Relaxed structures from a DFT study of interstitial O near the interface of Al2O3 on Al0.25Ga0.75N(0001)

They can include metastable forms and reference structures, such as a clean host or a free molecule. Learned potentials proposed many of the starting structures, and made any amorphous part.

A periodic cell (Al71Ga56H4N75O80), relaxed in HSE06:
286
Lattice="11.4785 0 0 -0.4415 11.47 0 -0.3357 -0.4538 23.5157" pbc="T T T"
N 3.483 0.89 0.023
N 5.563 3.185 0.051
N 2.518 4.001 0.125
N 10.94 4.799 0.125
N 7.827 5.5 0.077
N 0.791 10.092 0.067
N 0.346 1.687 0.208
N 8.708 2.411 0.173
N 4.696 6.292 0.218
N 6.904 8.594 0.201
N 6.523 0.169 0.328
N 1.722 7.084 0.287
N 10.025 7.849 0.334
N 3.933 9.332 0.254
N 9.103 10.928 0.334
Al 5.163 1.463 0.734
Ga 2.173 2.18 0.728
Ga 7.331 3.726 0.699
Ga 10.466 3.01 0.76
Ga 4.307 4.465 0.776
Ga 1.211 5.258 0.81
Ga 9.557 6.004 0.813
Ga 6.525 6.767 0.79
Ga 2.554 10.627 0.76
Ga 10.945 11.341 0.809
Al 8.271 0.724 0.888
Al 3.473 7.578 0.853
Ga 0.342 8.355 0.854
Ga 8.652 9.1 0.903
Al 5.649 9.84 0.865
N 5.16 1.396 2.678
N 2.143 2.17 2.704
N 10.506 2.971 2.712
N 7.385 3.729 2.696
N 4.303 4.491 2.735
N 6.51 6.799 2.744
N 3.387 7.562 2.739
N 2.541 10.67 2.723
N 8.231 0.684 2.766
N 1.229 5.303 2.763
N 9.6 6.014 2.768
N 0.382 8.307 2.796
N 8.713 9.092 2.82
N 5.647 9.892 2.752
N 10.939 11.372 2.753
Al 6.491 0.184 3.339
Al 3.433 0.932 3.337
Ga 5.627 3.195 3.324
Ga 2.538 3.976 3.348
Ga 3.856 9.367 3.348
Ga 0.356 1.698 3.355
Ga 8.724 2.478 3.354
Ga 10.939 4.748 3.382
Ga 7.82 5.504 3.361
Ga 4.741 6.284 3.355
Al 1.671 7.045 3.376
Ga 10.057 7.807 3.382
Ga 6.941 8.58 3.405
Ga 0.799 10.116 3.396
Ga 9.154 10.891 3.392
N 6.516 0.177 5.239
N 3.4 0.895 5.255
N 0.309 1.72 5.313
N 8.778 2.476 5.313
N 5.639 3.213 5.282
N 2.539 3.974 5.301
N 10.922 4.704 5.341
N 7.805 5.543 5.313
N 4.788 6.312 5.313
N 1.66 7.032 5.275
N 10.03 7.836 5.333
N 3.834 9.383 5.298
N 0.821 10.125 5.341
N 9.168 10.837 5.344
N 6.983 8.56 5.356
Ga 8.282 0.679 5.918
Ga 5.172 1.427 5.897
Ga 2.093 2.19 5.944
Al 10.5 2.955 5.944
Ga 7.411 3.732 5.915
Ga 4.315 4.504 5.891
Ga 1.218 5.25 5.949
Ga 9.599 6.024 5.917
Al 6.525 6.804 5.908
Ga 3.424 7.579 5.915
Ga 0.344 8.324 5.933
Al 8.73 9.084 5.926
Ga 5.627 9.866 5.908
Al 2.547 10.628 5.919
Ga 11.386 -0.083 5.957
N 5.164 1.442 7.848
N 4.271 4.491 7.834
N 6.532 6.803 7.796
N 8.752 9.097 7.822
N 2.569 10.602 7.818
N -0.054 -0.054 7.914
N 8.287 0.702 7.875
N 2.062 2.223 7.924
N 10.5 2.9 7.856
N 7.44 3.699 7.869
N 1.251 5.22 7.927
N 9.617 6.008 7.857
N 3.433 7.616 7.869
N 0.352 8.309 7.881
N 5.585 9.871 7.854
Ga 5.632 3.232 8.434
Ga 4.76 6.294 8.414
Ga 6.96 8.615 8.432
Ga 6.506 0.185 8.49
Ga 3.403 0.913 8.498
Al 0.333 1.685 8.536
Al 8.749 2.444 8.453
Al 2.574 3.967 8.477
Ga 10.905 4.715 8.499
Ga 7.842 5.522 8.465
Ga 1.68 7.045 8.506
Ga 10.059 7.789 8.492
Al 3.859 9.373 8.462
Ga 0.812 10.091 8.526
Ga 9.198 10.886 8.491
N 8.779 2.461 10.336
N 4.774 6.27 10.336
N 6.473 0.194 10.446
N 5.617 3.264 10.372
N 2.658 3.974 10.395
N 7.814 5.538 10.414
N 10.067 7.756 10.433
N 6.94 8.694 10.366
N 3.86 9.406 10.357
N 9.224 10.885 10.435
N 3.386 0.878 10.468
N 0.314 1.679 10.491
N 10.87 4.694 10.469
N 1.699 7.011 10.484
N 0.858 10.038 10.488
Ga 7.419 3.715 10.912
Ga 1.227 5.183 10.891
Ga 5.147 1.499 11.005
Ga 2.105 2.21 11.034
Al 10.456 2.925 11.028
Al 4.395 4.551 10.982
Ga 6.507 6.867 10.961
Ga 3.501 7.594 10.963
Ga 8.754 9.106 10.974
Al 5.597 9.904 10.986
Ga 8.287 0.678 11.057
Ga 0.342 8.251 11.127
Al 2.56 10.588 11.103
Ga -0.05 -0.194 11.179
Ga 9.539 6.018 11.169
H 8.298 0.693 12.595
O 1.095 4.931 12.728
O 6.591 7.356 12.727
O 5.331 9.925 12.725
O 4.803 1.993 12.828
O 7.379 3.393 12.751
O 4.755 4.741 12.754
O 3.899 7.494 12.765
O 9.076 8.962 12.784
O 10.423 2.946 12.857
O 2.595 10.766 12.896
O 1.943 2.374 12.977
O 9 6.135 13.001
O 0.244 7.861 13.008
O -0.222 10.719 12.978
Al 8.151 7.684 13.545
Al 0.567 3.427 13.595
Al 5.739 3.366 13.626
Al 0.843 6.362 13.746
Al 5.335 8.325 13.705
Al 8.78 2.88 13.786
Al 4.042 6.052 13.761
Al 4.165 10.755 13.843
Al 10.572 9.182 13.935
Al 3.401 2.091 13.961
Al 1.149 11.088 14.196
O 8.739 1.296 14.622
O 2.435 6.136 14.59
O -0.369 5.557 14.685
O 5.598 0.403 14.813
O 4.219 3.444 14.846
Al 9.321 5.787 14.793
O 6.967 8.572 14.758
O 5.091 6.778 14.941
O 4.258 9.323 14.868
O 3.169 0.619 14.968
O 9.54 7.672 14.978
O 9.463 10.222 15.026
O 0.488 0.777 15.079
O 6.796 2.918 15.069
O 9.148 3.992 15.081
O 0.713 9.582 15.114
Al 10.2 0.439 15.255
O 0.744 3.346 15.346
Al 7.108 1.061 15.434
O 7.525 5.837 15.504
Al 8.082 9.501 15.853
Al 6.542 7.248 16.021
Al 7.544 4.151 16.196
Al -0.277 4.648 16.239
Al 2.548 6.351 16.334
Al 4.568 0.732 16.357
O 7.33 10.986 16.42
Al 0.553 1.915 16.562
Al 4.401 3.807 16.584
Al 4.038 9.037 16.557
O 2.568 8.066 16.703
O 10.323 1.284 16.779
Al 0.86 8.969 16.778
O 9.74 5.698 16.85
O 0.885 5.971 16.886
O 6.201 1.327 17.021
O 0.207 7.226 16.996
Al 9.726 7.513 16.972
O 7.983 8.117 16.982
O 3.839 2.226 17.135
O 5.958 4.395 17.231
O 3.298 5.064 17.242
O 5.319 7.953 17.228
O 10.545 9.114 17.302
O 3.974 10.66 17.31
O -0.195 3.41 17.543
O 8.509 3.711 17.677
Al 7.2 0.27 17.928
O 1.519 1.324 17.998
Al 9.617 2.385 17.957
O 1.513 9.762 18.327
Al 9.071 5.274 18.573
O 8.494 1.125 18.659
Al 3.241 2.221 18.8
O 9.696 7.135 18.896
Al 5.058 7.597 18.944
Al 10.239 9.306 19.023
Al 1.523 -0.108 19.089
Al 5.879 4.549 19.051
O 5.898 10.733 19.1
O 2.097 3.6 19.198
Al 4.087 10.574 19.22
Al 0.268 3.398 19.337
Al 2.916 5.223 19.255
O 4.631 5.927 19.276
O 1.661 6.561 19.347
O 3.726 8.741 19.266
O 8.651 10.088 19.315
O -0.639 10.987 19.291
O 3.386 0.513 19.468
O 10.544 2.106 19.495
O 4.768 3.202 19.526
O 10.645 4.872 19.488
Al 1.922 8.369 19.509
Al 9.831 0.444 19.62
O 7.513 5.126 19.581
Al -0.216 6.611 19.712
O 6.467 8.04 19.831
Al 7.076 9.633 19.772
O 0.091 8.453 19.955
O 1.605 -0.366 21.03
O 6.698 2.024 21.233
O 0.54 3.554 21.219
O 3.035 5.039 21.175
O 3.981 10.527 21.198
O 9.269 0.562 21.334
O 2.03 8.569 21.339
O 3.39 2.202 21.427
Al 5.204 2.865 21.415
O 5.77 4.688 21.424
O 8.92 3.784 21.488
Al 7.568 5.053 21.52
O 10.791 6.298 21.47
O 7.196 9.688 21.539
Al 3.179 0.371 21.555
O 7.991 6.849 21.617
O 4.8 7.552 21.608
O 10 9.202 21.635
Al 0.466 9.518 21.629
Al 10.579 4.477 21.726
Al 8.307 2.062 21.799
Al 2.228 3.557 21.759
Al 6.598 7.996 21.774
Al 4.449 5.813 21.871
Al 3.647 8.918 21.899
Al 9.601 7.468 22.023
Al 8.725 10.406 22.027
H 0.001 1.211 22.704
H 6.217 -0.31 22.82
H 1.357 6.656 22.784

A periodic cell (Al71Ga56H4N75O80, charge -1, net moment 1 μB), relaxed in HSE06:
286
Lattice="11.4785 0 0 -0.4415 11.47 0 -0.3357 -0.4538 23.5157" pbc="T T T"
N 3.483 0.877 0.028
N 5.569 3.171 0.058
N 2.522 3.986 0.126
N 10.943 4.785 0.115
N 7.836 5.487 0.081
N 0.795 10.084 0.071
N 0.349 1.674 0.206
N 8.715 2.391 0.165
N 4.705 6.282 0.208
N 6.916 8.587 0.194
N 3.942 9.324 0.249
N 6.527 0.158 0.325
N 1.729 7.074 0.282
N 10.036 7.836 0.327
N 9.105 10.915 0.332
Al 5.164 1.451 0.734
Ga 2.176 2.168 0.728
Ga 7.34 3.711 0.693
Ga 10.469 3 0.751
Ga 4.311 4.457 0.767
Ga 1.214 5.245 0.798
Ga 9.568 5.992 0.805
Ga 6.531 6.758 0.78
Al 3.483 7.57 0.84
Ga 0.349 8.346 0.85
Ga 2.561 10.615 0.757
Ga 10.948 11.332 0.806
Al 8.274 0.711 0.886
Ga 8.662 9.085 0.897
Al 5.657 9.83 0.859
N 5.162 1.39 2.681
N 2.144 2.165 2.706
N 10.507 2.965 2.707
N 7.39 3.721 2.696
N 4.307 4.486 2.73
N 6.514 6.795 2.738
N 3.391 7.558 2.731
N 5.652 9.889 2.748
N 2.543 10.666 2.723
N 8.232 0.679 2.765
N 1.232 5.298 2.755
N 9.605 6.009 2.763
N 0.385 8.305 2.794
N 8.717 9.087 2.817
N 10.94 11.369 2.752
Al 6.494 0.181 3.342
Al 3.434 0.929 3.34
Ga 5.629 3.191 3.322
Ga 2.541 3.972 3.343
Ga 4.744 6.279 3.348
Ga 3.86 9.365 3.343
Ga 0.357 1.695 3.357
Ga 8.728 2.472 3.357
Ga 10.943 4.742 3.375
Ga 7.824 5.499 3.354
Al 1.675 7.042 3.368
Ga 10.061 7.802 3.379
Ga 6.944 8.576 3.401
Ga 0.801 10.115 3.395
Ga 9.155 10.888 3.391
N 6.518 0.181 5.245
N 3.399 0.901 5.259
N 0.308 1.724 5.316
N 8.78 2.475 5.319
N 5.639 3.214 5.282
N 2.539 3.975 5.295
N 10.923 4.702 5.333
N 7.805 5.542 5.308
N 4.79 6.313 5.305
N 1.66 7.036 5.266
N 10.028 7.838 5.33
N 3.834 9.392 5.294
N 0.82 10.132 5.341
N 9.167 10.843 5.343
N 6.98 8.563 5.352
Ga 8.282 0.681 5.934
Ga 5.171 1.431 5.905
Ga 7.411 3.733 5.918
Ga 4.313 4.506 5.892
Ga 1.217 5.252 5.941
Ga 9.601 6.02 5.912
Al 6.526 6.805 5.904
Ga 3.427 7.585 5.904
Ga 0.343 8.331 5.928
Al 8.727 9.09 5.921
Ga 5.625 9.871 5.914
Al 2.547 10.636 5.924
Ga 11.383 -0.077 5.963
Ga 2.091 2.196 5.955
Al 10.502 2.959 5.955
N 4.264 4.5 7.833
N 9.62 6.004 7.847
N 6.533 6.808 7.789
N 3.437 7.633 7.849
N 8.743 9.114 7.812
N 2.568 10.62 7.824
N -0.062 -0.041 7.919
N 8.285 0.709 7.896
N 5.159 1.452 7.857
N 2.054 2.238 7.934
N 10.502 2.911 7.868
N 7.438 3.701 7.869
N 1.249 5.23 7.906
N 0.345 8.326 7.873
N 5.581 9.885 7.861
Ga 5.626 3.243 8.444
Ga 4.754 6.306 8.408
Ga 6.957 8.621 8.428
Ga 6.497 0.199 8.513
Ga 3.395 0.936 8.521
Al 8.753 2.456 8.469
Al 2.562 3.987 8.494
Ga 10.918 4.729 8.519
Ga 7.845 5.525 8.463
Ga 1.685 7.053 8.479
Ga 10.042 7.795 8.467
Al 3.852 9.384 8.469
Ga 0.809 10.11 8.527
Ga 9.199 10.889 8.514
Al 0.328 1.692 8.565
N 4.763 6.291 10.322
N 8.787 2.481 10.351
N 5.609 3.285 10.376
N 2.639 4.016 10.403
N 7.818 5.542 10.405
N 1.706 7.044 10.422
N 10.028 7.763 10.389
N 6.93 8.698 10.358
N 3.849 9.421 10.367
N 6.459 0.213 10.479
N 3.366 0.921 10.489
N 0.303 1.677 10.523
N 10.894 4.715 10.488
N 0.859 10.065 10.486
N 9.227 10.882 10.468
Ga 7.413 3.729 10.923
Ga 6.5 6.862 10.939
Ga 5.122 1.537 11.05
Al 4.381 4.577 10.986
Ga 1.238 5.257 10.968
Ga 3.484 7.598 10.983
Ga 0.325 8.254 11.031
Ga 8.737 9.095 10.986
Al 5.593 9.901 10.982
Ga 8.29 0.695 11.059
Ga 2.077 2.269 11.084
Al 10.47 2.952 11.063
Al 2.56 10.623 11.113
Ga -0.042 -0.208 11.239
Ga 9.55 6.024 11.18
H 8.332 0.729 12.597
O 4.741 4.778 12.738
O 6.566 7.306 12.707
O 5.34 9.845 12.717
O 7.359 3.384 12.758
O 1.17 5.181 12.795
O 3.821 7.434 12.792
O 0.097 7.819 12.807
O 9.012 8.922 12.807
O 4.75 2.091 12.857
O 10.418 3.049 12.879
O 2.641 10.848 12.905
O 1.878 2.566 12.984
O 8.972 6.068 12.996
O -0.151 10.63 13.062
Al 5.722 3.433 13.629
Al 8.109 7.599 13.55
Al 0.499 3.753 13.702
Al 5.297 8.226 13.699
Al 8.785 2.851 13.753
Al 3.937 5.985 13.845
Al 4.198 10.671 13.817
Al 10.546 9.013 13.902
Al 3.329 2.304 13.972
Al 0.804 6.635 13.965
Al 1.664 -0.192 14.204
O 8.706 1.262 14.604
O -0.369 5.401 14.641
O 6.938 8.529 14.746
O 5.542 0.357 14.789
Al 9.301 5.688 14.809
O 2.404 6.15 14.755
O 4.171 3.654 14.856
O 5.102 6.74 14.903
O 4.244 9.255 14.86
O 0.418 0.83 15.023
O 3.1 0.883 14.989
O 9.431 7.553 14.971
O 6.688 2.892 15.087
O 9.031 3.934 15.076
O 0.409 8.198 15.109
O 9.541 10.131 15.101
Al 10.175 0.399 15.249
Al 7.048 1.051 15.401
O 0.825 3.376 15.415
O 1.472 10.068 15.471
O 7.483 5.805 15.552
Al 8.036 9.486 15.801
Al 6.485 7.218 16.012
Al 7.498 4.108 16.207
Al 4.5 0.748 16.323
Al -0.149 4.72 16.36
O 7.313 10.976 16.36
Al 0.544 1.918 16.535
Al 2.331 6.275 16.515
Al 3.961 9.006 16.547
Al 4.376 3.861 16.616
Al 0.965 8.951 16.718
O 10.316 1.232 16.779
O 9.726 5.68 16.825
O 2.544 7.987 16.89
O 6.165 1.287 16.999
Al 9.605 7.458 16.952
O 7.953 8.161 16.997
O 3.853 2.263 17.144
O 0.751 6.002 17.065
O 5.285 7.935 17.22
O 5.946 4.392 17.272
O 10.751 8.78 17.34
O 3.949 10.65 17.287
O 3.291 5.065 17.365
O -0.238 3.364 17.563
O 8.494 3.673 17.684
Al 7.178 0.233 17.885
Al 9.613 2.345 17.945
O 1.518 1.318 17.987
O 1.539 9.741 18.387
O 8.482 1.061 18.632
Al 9.078 5.215 18.578
Al 3.24 2.21 18.795
O 9.704 7.045 18.879
Al 5.054 7.576 18.939
Al 10.303 9.235 18.997
Al 1.534 -0.125 19.07
Al 5.88 4.535 19.085
O 5.908 10.678 19.065
Al 4.082 10.556 19.193
O -0.631 10.935 19.211
Al 0.264 3.325 19.343
O 2.09 3.557 19.252
Al 2.925 5.19 19.276
O 3.753 8.729 19.318
O 8.691 10.001 19.257
O 4.649 5.915 19.35
O 1.695 6.538 19.434
O 3.391 0.506 19.464
O 10.527 2.041 19.496
O 10.636 4.796 19.534
Al 1.941 8.347 19.523
Al 9.83 0.376 19.579
O 4.768 3.185 19.553
O 7.525 5.09 19.599
Al -0.182 6.54 19.686
Al 7.104 9.582 19.724
O 6.482 7.995 19.815
O 0.093 8.395 19.978
O 1.583 -0.362 21.027
O 6.695 1.983 21.242
O 0.531 3.482 21.239
O 3.045 5.002 21.198
O 3.989 10.534 21.203
O 9.265 0.515 21.303
O 3.4 2.175 21.449
Al 5.205 2.838 21.419
O 5.787 4.659 21.439
O 2.038 8.58 21.354
Al 3.175 0.355 21.548
O 8.917 3.746 21.496
Al 7.581 5.029 21.523
O 10.803 6.264 21.463
O 7.216 9.66 21.5
O 8.006 6.828 21.619
O 4.818 7.545 21.622
O 10.012 9.188 21.642
Al 0.471 9.505 21.627
Al 10.58 4.444 21.696
Al 8.312 2.024 21.783
Al 2.227 3.522 21.751
Al 4.463 5.799 21.848
Al 6.612 7.977 21.757
Al 3.665 8.917 21.884
Al 9.623 7.444 22.009
Al 8.729 10.378 22.025
H 0.011 1.202 22.703
H 6.215 -0.312 22.817
H 1.361 6.647 22.779

A periodic cell (Al71Ga56H4N75O80, charge -2), relaxed in HSE06:
286
Lattice="11.4785 0 0 -0.4415 11.47 0 -0.3357 -0.4538 23.5157" pbc="T T T"
N 3.512 0.9 0.052
N 5.603 3.181 0.089
N 2.537 4.007 0.142
N 10.968 4.8 0.096
N 7.865 5.494 0.089
N 0.816 10.109 0.096
N 0.374 1.689 0.211
N 8.746 2.395 0.161
N 4.729 6.287 0.224
N 6.95 8.592 0.195
N 3.965 9.331 0.244
N 6.551 0.166 0.323
N 1.751 7.089 0.287
N 10.07 7.846 0.314
N 9.132 10.919 0.319
Al 5.19 1.462 0.744
Ga 2.2 2.184 0.733
Ga 10.496 3.015 0.738
Ga 7.372 3.717 0.694
Ga 4.333 4.464 0.773
Ga 1.23 5.263 0.796
Ga 9.597 6.003 0.792
Ga 6.556 6.765 0.779
Al 3.506 7.582 0.839
Ga 0.376 8.365 0.848
Al 5.68 9.833 0.845
Ga 2.592 10.63 0.754
Ga 10.969 11.35 0.809
Al 8.301 0.715 0.874
Ga 8.692 9.09 0.887
N 5.183 1.394 2.692
N 2.161 2.173 2.714
N 10.526 2.973 2.701
N 7.412 3.725 2.701
N 4.324 4.491 2.739
N 6.533 6.801 2.739
N 3.409 7.566 2.733
N 5.671 9.895 2.741
N 2.563 10.674 2.727
N 8.251 0.683 2.758
N 1.247 5.308 2.757
N 9.625 6.018 2.757
N 0.403 8.314 2.795
N 8.738 9.093 2.811
N 10.955 11.379 2.757
Al 6.514 0.183 3.339
Al 3.452 0.935 3.341
Ga 5.649 3.196 3.322
Ga 2.556 3.979 3.343
Ga 7.844 5.505 3.347
Ga 4.761 6.286 3.344
Ga 3.879 9.373 3.339
Ga 0.373 1.705 3.357
Ga 8.749 2.475 3.353
Ga 10.959 4.748 3.37
Al 1.691 7.05 3.366
Ga 10.08 7.809 3.374
Ga 6.962 8.583 3.392
Ga 0.82 10.124 3.391
Ga 9.172 10.893 3.387
N 6.53 0.181 5.244
N 3.411 0.904 5.262
N 0.319 1.726 5.317
N 8.793 2.474 5.318
N 5.651 3.214 5.284
N 2.549 3.976 5.295
N 10.933 4.702 5.328
N 7.816 5.544 5.302
N 4.8 6.315 5.303
N 1.671 7.039 5.264
N 10.038 7.841 5.327
N 6.989 8.567 5.346
N 3.846 9.396 5.292
N 0.832 10.136 5.34
N 9.178 10.845 5.34
Ga 8.292 0.681 5.936
Ga 5.182 1.43 5.907
Ga 7.422 3.734 5.914
Ga 4.323 4.507 5.889
Ga 1.226 5.253 5.936
Ga 9.611 6.019 5.904
Al 6.536 6.807 5.897
Ga 3.438 7.589 5.899
Ga 0.354 8.335 5.923
Al 8.734 9.094 5.915
Ga 5.635 9.873 5.916
Al 2.558 10.638 5.925
Ga -0.086 -0.075 5.962
Ga 2.101 2.197 5.957
Al 10.513 2.96 5.955
N 4.268 4.496 7.828
N 9.623 5.997 7.836
N 6.538 6.806 7.781
N 3.441 7.633 7.841
N 8.74 9.117 7.802
N 2.572 10.618 7.825
N -0.059 -0.044 7.917
N 8.288 0.706 7.899
N 5.164 1.446 7.859
N 2.058 2.232 7.936
N 10.507 2.908 7.867
N 7.442 3.698 7.863
N 1.251 5.225 7.897
N 0.349 8.325 7.867
N 5.58 9.884 7.864
Ga 5.631 3.239 8.441
Ga 4.757 6.306 8.4
Ga 10.036 7.792 8.445
Ga 6.956 8.618 8.427
Ga 6.5 0.195 8.525
Ga 3.398 0.931 8.531
Al 8.756 2.454 8.467
Al 2.564 3.984 8.491
Ga 10.921 4.727 8.521
Ga 7.849 5.523 8.46
Ga 1.69 7.047 8.467
Al 3.851 9.38 8.478
Ga 0.813 10.109 8.53
Ga 9.204 10.885 8.519
Al 0.33 1.686 8.571
N 8.785 2.476 10.345
N 4.759 6.287 10.309
N 5.609 3.277 10.369
N 2.637 4.01 10.394
N 7.817 5.537 10.397
N 1.706 7.031 10.4
N 10.007 7.76 10.353
N 6.919 8.689 10.354
N 3.839 9.412 10.376
N 6.455 0.205 10.496
N 3.363 0.912 10.499
N 0.297 1.664 10.525
N 10.892 4.711 10.488
N 0.858 10.058 10.486
N 9.226 10.872 10.472
Ga 7.413 3.727 10.92
Ga 6.493 6.85 10.936
Al 4.379 4.574 10.973
Ga 1.236 5.252 10.973
Ga 3.474 7.58 10.993
Ga 0.314 8.239 10.988
Ga 8.726 9.082 10.978
Al 5.583 9.886 10.993
Ga 8.293 0.691 11.059
Ga 5.115 1.537 11.065
Ga 2.069 2.265 11.085
Al 10.468 2.944 11.063
Al 2.552 10.616 11.143
Ga 9.551 6.032 11.187
Ga -0.483 11.237 11.274
H 8.364 0.743 12.596
O 7.35 3.359 12.749
O 4.748 4.778 12.71
O 6.529 7.281 12.703
O -0.001 7.703 12.697
O 5.316 9.804 12.722
O 1.179 5.159 12.797
O 3.776 7.374 12.8
O 8.971 8.892 12.795
O 4.728 2.118 12.861
O 10.399 3.029 12.874
O 2.631 10.844 12.934
O 1.857 2.59 12.963
O 8.927 6.036 12.982
O -0.148 10.568 13.079
Al 5.718 3.45 13.612
Al 8.066 7.574 13.555
Al 8.772 2.814 13.743
Al 0.477 3.74 13.711
Al 5.243 8.172 13.704
Al 4.18 10.63 13.824
Al 3.886 5.91 13.879
Al 0.744 6.602 13.941
Al 10.531 8.94 13.856
Al 3.299 2.371 13.964
Al 1.657 -0.186 14.319
O 8.661 1.241 14.618
O -0.411 5.328 14.613
O 6.883 8.509 14.747
O 5.497 0.331 14.789
O 4.119 3.768 14.83
Al 9.258 5.655 14.801
O 2.353 6.144 14.788
O 5.066 6.699 14.901
O 4.184 9.209 14.853
O 0.344 0.88 14.966
O 3.07 0.999 15.001
O 9.342 7.512 14.953
O 0.321 8.046 14.952
O 6.618 2.883 15.085
O 8.977 3.901 15.065
O 9.5 10.098 15.092
Al 10.138 0.369 15.254
Al 6.999 1.03 15.413
O 0.844 3.371 15.424
O 7.437 5.78 15.546
O 1.482 10.291 15.696
Al 7.984 9.474 15.796
Al 6.438 7.199 16.008
Al 7.461 4.086 16.2
Al 4.437 0.77 16.318
Al -0.166 4.697 16.347
Al 0.87 8.873 16.357
O 7.255 10.959 16.366
Al 0.524 1.9 16.53
Al 2.275 6.298 16.547
Al 3.87 9.036 16.547
Al 4.349 3.916 16.602
O 10.299 1.182 16.797
O 9.7 5.659 16.792
Al 9.596 7.447 16.912
O 2.417 8.043 16.918
O 6.122 1.29 16.997
O 7.935 8.151 16.995
O 3.837 2.321 17.144
O 0.709 5.964 17.112
O 5.221 7.929 17.202
O 5.93 4.4 17.27
O 10.799 8.767 17.284
O 3.927 10.67 17.276
O 3.294 5.127 17.378
O -0.286 3.344 17.54
O 8.467 3.654 17.677
Al 7.088 0.207 17.904
Al 9.575 2.315 17.937
O 1.476 1.387 18.039
O 8.443 1.02 18.624
Al 9.09 5.2 18.557
Al 3.292 2.287 18.817
O 9.72 7.032 18.831
Al 5.106 7.553 18.932
Al 10.33 9.229 18.939
O 1.947 9.963 18.857
Al 5.907 4.529 19.077
O 5.831 10.632 19.065
Al 1.543 -0.01 19.183
Al 3.804 10.486 19.168
O -0.596 10.92 19.179
Al 0.281 3.284 19.305
O 2.114 3.6 19.26
Al 2.953 5.221 19.294
O 8.709 9.981 19.256
O 4.697 5.896 19.366
O 1.722 6.535 19.447
O 3.806 8.597 19.427
Al 9.827 0.343 19.543
O 10.501 2.025 19.485
O 10.651 4.777 19.521
O 3.397 0.665 19.559
O 4.803 3.2 19.574
O 7.547 5.082 19.6
Al -0.151 6.536 19.616
Al 1.975 8.338 19.587
Al 7.083 9.597 19.707
O 6.535 7.975 19.81
O 0.128 8.394 19.879
O 1.524 -0.232 21.14
O 0.552 3.461 21.227
O 3.064 5.034 21.22
O 3.905 10.532 21.198
O 9.286 0.506 21.286
O 6.72 1.995 21.263
Al 5.233 2.853 21.44
O 10.84 6.272 21.422
O 1.999 8.564 21.424
O 3.445 2.24 21.529
O 8.943 3.749 21.494
O 5.818 4.664 21.474
Al 7.61 5.03 21.523
O 7.242 9.659 21.492
Al 3.184 0.416 21.557
O 8.048 6.826 21.622
O 10.069 9.193 21.634
Al 10.611 4.452 21.652
O 4.861 7.544 21.66
Al 6.648 7.975 21.744
Al 0.495 9.573 21.652
Al 8.346 2.022 21.772
Al 2.243 3.553 21.762
Al 4.497 5.806 21.862
Al 3.666 8.905 21.858
Al 9.672 7.446 21.99
Al 8.76 10.371 22.006
H 0.056 1.202 22.708
H 6.233 -0.297 22.814
H 1.385 6.672 22.783
